First-principles data

Crystal; Space group; Functional; net magnetization [μB per atom]
V2Pt3Se5Te5; Cm; r²SCAN+D3(BJ); 0.15